[r²SCAN] Li₂Cd₂PSb (R3m, no. 160): calculated direct gap Eg,dir = 0.164 eV
[GGA-PBEsol] GaAl₃P₂As₂ (Pmm2, no. 25), P = 4.5 GPa: calculated direct gap Eg,dir = 1.229 eV